We ran hybrid DFT (HSE06) on an O vacancy near the interface of SiO2 on Si(110) (5.5 Å into the amorphous SiO2 from interface 2, at a site bonded to 2 Si) (remark: one site in one model; shallow levels aren't counted) and found that its q for all E_F within the Si band gap is 0.00 e.